Calculated properties

[r2SCAN+U] BaDy2NiO5 [Immm]: largest local spin moment inside an atomic sphere, neglecting 4f moments = 1.60 μB
[DFT-r2SCAN] orthorhombic TmFe5P3 (thulium iron phosphide) [Pnma]: largest local spin moment inside an atomic sphere, neglecting 4f moments = 2.89 μB, average spin splitting within 1 eV below the valence band maximum = 0.023 eV, average spin splitting in the lowest 1 eV of unoccupied states = 0.015 eV, maximum current spin polarization = 9 %, relative energy of the lowest-lying non-altermagnetic spin structure (lowest altermagnet taken as zero) = 26 meV per magnetic atom
[DFT-r2SCAN] hexagonal Tm-Mn compound TmMn2 [P63/mmc]: largest local spin moment inside an atomic sphere, neglecting 4f moments = 3.81 μB, relative energy of the lowest-lying non-altermagnetic spin structure (lowest altermagnet taken as zero) = -61 meV per magnetic atom
[DFT-r2SCAN] rhombohedral Nd5Fe2B6 (neodymium iron boride) [R-3m]: largest local spin moment inside an atomic sphere, neglecting 4f moments = 1.73 μB
[DFT-r2SCAN] tetragonal Nd-Cr-Al compound NdCr4Al8 [I4/mmm]: largest local spin moment inside an atomic sphere, neglecting 4f moments = 2.97 μB, relative energy of the lowest-lying non-altermagnetic spin structure (lowest altermagnet taken as zero) = -198 meV per magnetic atom
[DFT-r2SCAN] Dy2Co3Si5 [C2/c]: largest local spin moment inside an atomic sphere, neglecting 4f moments = 0.63 μB
[DFT-r2SCAN] tetragonal NdMn2Ge2 (neodymium manganese germanide) [I4/mmm]: largest local spin moment inside an atomic sphere, neglecting 4f moments = 3.64 μB
[DFT-r2SCAN] orthorhombic Ho2CrS4 (holmium chromium sulfide) [Pca21]: largest local spin moment inside an atomic sphere, neglecting 4f moments = 3.42 μB, average spin splitting within 1 eV below the valence band maximum = 0.003 eV, average spin splitting in the lowest 1 eV of unoccupied states = 0.007 eV, relative energy of the lowest-lying non-altermagnetic spin structure (lowest altermagnet taken as zero) = 0.8 meV per magnetic atom